First-principles data

| Compound | Case | Method | Remark | Quadrupole coupling C_Q of ¹¹⁵In [MHz] | Field-gradient asymmetry η |
|---|---|---|---|---|---|
| amorphous In-Ga oxide (In:Ga = 3:1) | In atom (bonded to 5 O; to 6 O without the defect; 2.92 Å from the defect) at two interstitial H from a split H2 (charge 0; as one H on metal and a hydroxyl; the metals nearest to either H are In at 1.9 Å, In at 2.4 Å, Ga at 2.4 Å, In at 2.5 Å and In at 2.9 Å) | r2SCAN | such values missed their lab check, which had only other elements; a learned potential made the glass | 229 | 0.68 |